First-principles data

B20 CoSi(001) / 7 atomic planes of N-terminated rock-salt TiN(111) / B20 CoSi(001) junction, listed from the bottom up, matched at 5:12:5 surface cells, strained by up to 2.4%, each crystal's close-packed rows turned from the last one's by 7° then 7°
functional: LDA + Landauer transport
remark: the same calculation in r2SCAN missed its lab check on sharp joins of pure metals; an idealized interface; may not be converged; sensitive to the cell, as the crystal has few channels; its magnetic state is unsure
resistance–area product (RA): 31.7 fΩ m²
average reflection probability R: 70.6 %
Landauer conductance per unit area: 0.02227 ×10¹⁵ S/m²

amorphous In-Ga oxide (In:Ga = 3:1), O atom (bonded to 2 In and 1 Ga; 3.63 Å from the defect) at interstitial H (charge +1; as a hydroxyl; nearest metals In at 2.5 Å, In at 2.7 Å, In at 2.7 Å, In at 2.9 Å and In at 3.0 Å)
functional: r2SCAN
remark: not checked against measurements; a learned potential made the glass; includes a lasting rearrangement of the glass; without the cell's charged background, about 0.2 eV higher per unit of positive charge; with the core hole its sign may differ
initial-state O 1s core-level binding energy shift relative to the O average in the defect-free film: 0.42 eV
initial-state ΔBE(O 1s) vs. the same atom without the defect: -0.04 eV

a-InGaZnO4 (low density, 4.75 g/cc), O atom (neighbours Zn at 1.97 Å (which has 3 O), Zn at 2.04 Å (4 O), In at 2.20 Å (6 O), In at 2.25 Å (6 O); 3.54 Å from the defect) at an O vacancy holding one H (charge 0; as H on metal; the missing O was bonded to 1 In, 1 Ga and 1 Zn; nearest metals In at 1.8 Å, Zn at 2.0 Å, Ga at 2.3 Å, In at 3.7 Å and Zn at 4.1 Å)
functional: HSE06 on r²SCAN geometries
remark: not checked against measurements; a learned potential made the glass; this form is never the stable one in HSE06
¹⁷O isotropic hfcc: -17.9 MHz
oxygen-17 principal hyperfine parameter A of smallest magnitude: -13.7 MHz
intermediate-magnitude ¹⁷O A-tensor principal component: -13.8 MHz
principal ¹⁷O hyperfine coupling constant of largest magnitude: -26.1 MHz

rupture of the silicon–oxygen bond of the low-k organosilicate model compound Si(CH3)2(OH)-OSiH3 by HF in an aqueous medium, 3 further explicit waters, etchant at 1 mol/L, an alternative to the lowest path found, associative path
functional: r²SCAN-D4/SMD//B3LYP-D4
remark: this method missed its lab check
maximum Gibbs energy rise from the reactants or any minimum to a later transition state at 25 °C: 73.5 kJ/mol

Al3Nb (I4/mmm), Ru on Al's site, the 4d Al site, D022 structure
functional: PBEsol
remark: not checked against measurements
formation energy relative to the most stable Ru site in the extreme Al-rich limit, where a native defect has zero formation energy: 3.29 eV
formation energy relative to the most stable Ru site in the extreme Nb-rich limit, where a native defect has zero formation energy: 0.00 eV
ΔE_f relative to the most stable Ru site (midpoint chemical potentials): 1.25 eV

gas-phase reaction NbBr5 + NH3 → NbBr4(NH2) + HBr
functional: ωB97M-V//PBE0-D3(BJ)
remark: not checked against measurements; the barrier from the reactants' complex may be much higher
one-step activation enthalpy at 298 K relative to the separated reactants: 35.2 kJ/mol
one-step free-energy barrier at T = 298 K and p = 1 bar, measured from the isolated reactants: 79 kJ/mol
one-step free-energy barrier at T = 500 K and p = 1 bar, measured from the isolated reactants: 110 kJ/mol
one-step free-energy barrier at T = 700 K and p = 1 bar, measured from the isolated reactants: 141 kJ/mol

gaseous (2,4-dimethylpentadienyl)(ethylcyclopentadienyl)ruthenium (Ru(EtCp)(dmpd)), Ru atom (bonded to 10 C), isolated molecule
functional: HSE06 ΔSCF on r²SCAN+rVV10 geometries
remark: its lab check passed, but lacked some of these elements; less sure for a transition metal in a compound
core-level Ru 3d5/2 binding-energy shift (relative to Ru bonded to 10 C in gaseous RuCp2): -0.15 eV

wurtzite-type CoO(0001) surface with a bridging OH coverage of 5.7 nm⁻² (model of the native oxide of Co), HfCl4 adsorbed on a full inhibitor layer of butanethiol (bound by BuSH + OH* → C4H9S* + H2O; 5.7 per nm²), 1.40 nm² cell, gas at 10 Pa
functional: transition-state theory on optB88-vdW//r²SCAN+rVV10
remark: not checked against measurements; this method nearly closes the oxide's gap; with estimated vibrations
log10 θ_eq of the intact molecule at 250 °C, neglecting reactions: -9.3

ligand dissociation step Al(N(CH3)2)2L* → Al(N(CH3)2)L* + N(CH3)2* (L = N,N'-dimethylacetamidinate) on Al/Rh-terminated RhAl(110), Me-amd: N,N'-dimethylacetamidinate
functional: rev-vdW-DF2
remark: the barrier may be far too high, as the path may not begin at the reactant's lowest pose
Al-N separation at the saddle point for the dissociating bond: 2.62 Å
rigid-slab imaginary frequency at the first-order saddle point, given as a positive number: 165 1/cm
q_Bader(ads) at the TS: -0.19 e
zero-point energy contribution to the forward activation barrier: -0.06 eV

gas-phase dissociation Ni(OH)(acac)⁺ → Ni(OH)⁺ + acac, acac: acetylacetonato
functional: ωB97M-V//ωB97X-D3(BJ)
remark: not checked against measurements; a ground state's spin is unsure; spin-contaminated
dissociation energy at 0 K: 4.00 eV

the gas-phase dissociative ionization e⁻ + BH(OtBu) → B(OtBu)⁺ (as loosely held pieces) + H + 2 e⁻
functional: PBE0-D3(BJ)//ωB97X-D3(BJ)
remark: not checked against measurements
E_th (thermochemical, 0 K): 10.49 eV

aqueous cleavage of the Al-N bond of [Al(OH)3-NH2]⁻ (a cluster model of AlN in an alkali) by acid hydrolysis with H3O⁺, 3 further explicit waters, etchant at 1 mol/L, hydrolysis
functional: ωB97M-V/C-PCM//B3LYP-D4
remark: this method missed its lab check; includes the metal's uptake of water; the metal may hold too few waters
G_rel of the reactant complex (RC) at 25 °C, with the infinitely separated reactants set to zero: -123.2 kJ/mol
Gibbs energy of activation Δ‡G from separated reactants (aluminum–nitrogen bond cleavage, T = 25 °C): -98.6 kJ/mol
product-complex free energy at 25 °C, referenced to the free reactants: -143.3 kJ/mol

hydrolysis of the Si–N bond in the SiCN cluster model Si(CH2SiH3)(OH)2-NHSiH3 by H2O in aqueous solution, 3 further explicit waters, in pure water, an alternative to the lowest path found, associative path
functional: ωB97M-V/C-PCM//B3LYP-D4
remark: this method missed its lab check; ωB97M-V's Si-N barriers are far below those from measured etch rates
maximum Gibbs energy rise from the reactants or any minimum to a later transition state at 25 °C: 100.9 kJ/mol

amorphous Si3N4 with 4.3 NH2 and 4.3 NH per nm², reaction N-H* + AlMe3 → N-AlMe2* + CH4 (AlMe3 = trimethylaluminium), 1.16 nm² cell
functional: rev-vdW-DF2//r²SCAN+rVV10
remark: r2SCAN+rVV10 missed its lab check on barriers; its edge-sharing tetrahedra may be unusually reactive; one patch of a glass that a learned potential made; the slab has a lower form
ΔE‡ (from the adsorbed state): 0.96 eV
apparent activation energy relative to the separated reactants: -0.51 eV

pristine iridium (111) substrate, surface Ir atom (bonded to 9 Ir, and to 2 C of the adsorbate; 0.2 Å above the adsorbate-free surface's top heavy atom; one of 2 alike) beside intact adsorbed pyrrole, coverage 0.98 per nm²
functional: r²SCAN on r²SCAN+rVV10 geometries
ground-state QTAIM charge of Ir: 0.05 e
Ir Bader charge (core-hole state, incl. hole charge): -0.10 e

the reaction SiH2I* → SiHI* + H* on Ni-terminated δ-Ni2Si(100) (axes b < a < c)
functional: optB88-vdW//rev-vdW-DF2
remark: the same calculation in rev-vdW-DF2 missed its lab check; a pose with a barely broken bond is lower
E_TS − E_IS, with the adsorbed reactant as initial state: 0.42 eV

one Na atom on free-standing monolayer h-BN with a Stone-Wales defect, at the transition state for passing through
functional: r²SCAN+rVV10
remark: the atom heals the defect
deformation energy of the sheet: 3.17 eV

an extra N atom in amorphous Ta4N5, mean over cells, at the highest saddle of the easiest endless path
functional: r2SCAN
remark: a learned potential made the glass
distance from N to the nearest host atom: 1.58 Å
coordination number of N: 4

non-crystalline In–Ga–Zn oxide with [In]:[Ga]:[Zn] = 10:1:1, In atom (bonded to 6 O at 2.11 to 2.26 Å), defect-free, quenched sample 2
functional: HSE06 on r²SCAN geometries
remark: such values missed their lab check, which had only other elements; a learned potential made the glass
¹¹⁵In quadrupole coupling C_Q (eQV_zz/h): -129 MHz

AlN(0001) surface terminated by NH2 on three quarters of the top Al and by NH3 on the remaining quarter, reaction N-H* + MoO2(acac)2 → N-MoO(OH)(acac)2* (MoO2(acac)2 = bis(acetylacetonato)dioxomolybdenum), 1.00 nm² cell, gas at 10 Pa
functional: transition-state theory on rev-vdW-DF2//r²SCAN+rVV10
remark: this method missed its lab check on sticking probabilities; a higher saddle may lie on the way; crowded by its periodic images; other bonds change too; the polar slab has an unscreened field; the product can fall back, so it assumes a further step that takes 1 s; with estimated vibrations
log10 of the net turnover frequency in s⁻¹ at 150 °C, neglecting competing reactions: -12.8
log10 of the net turnover frequency in s⁻¹ at 250 °C, neglecting competing reactions: -13.7
log10 of the net turnover frequency in s⁻¹ at 350 °C, neglecting competing reactions: -14.2
log10 of the net turnover frequency in s⁻¹ at 450 °C, neglecting competing reactions: -14.6

hydroxylated m-ZrO2(-111) with 4.5 bridging OH/nm², reaction O-H* + MoCl5 → O-MoCl4* + HCl at a full inhibitor layer of butanethiol (bound by BuSH + OH* → C4H9S* + H2O; 3.0 per nm²), less one molecule per cell,, 1.33 nm² cell, gas at 10 Pa
functional: transition-state theory on HSE06-D3(BJ)//r²SCAN+rVV10
remark: not checked against measurements; from a constrained structure, not a true saddle; the true top may be higher; with estimated vibrations
log10 of the net turnover frequency in s⁻¹ at 250 °C, neglecting competing reactions: -1.5
log10 of the net turnover frequency in s⁻¹ at 400 °C, neglecting competing reactions: 1.8
log10 of the net turnover frequency in s⁻¹ at 550 °C, neglecting competing reactions: 3.7

GaCl3 adsorbed on bare C54-TiSi2(001), coverage 0.64 per nm², intact
functional: rev-vdW-DF2
remark: not checked against measurements; the thin slab distorts; counts from the monomer, though the vapour can be largely dimers; the surface is metastable, as it has a lower form; at best metastable, as a reacted form is lower in r2SCAN+rVV10
adsorption energy E_ads (negative = exothermic): -3.25 eV

SiCl3 adsorbed on Si-terminated TaSi2(10-12)
functional: optB88-vdW//rev-vdW-DF2
remark: the same calculation in rev-vdW-DF2 missed its lab check
formation energy referenced to gas-phase HCl, SiH4 and H2: -3.39 eV

reaction 3 Al(CH3CH(CH2)CH3)3(g) + Cu(P(CH3)3)Cp(g) → CuAl2(s) + Al(CH3CH(CH2)CH3)2Cp(g) + 7 CH3C(CH2)CH3(g) + P(CH3)3(g) + 7/2 H2(g)
functional: RPBE//rev-vdW-DF2
remark: this method missed its lab check, putting depositions too far uphill
electronic energy change of the reaction, ΔE: 2.30 eV
ΔG_rxn (200 °C, each gas at 1 bar): -4.63 eV
ΔG_rxn (300 °C, each gas at 1 bar): -5.85 eV
ΔG_rxn (400 °C, each gas at 1 bar): -7.08 eV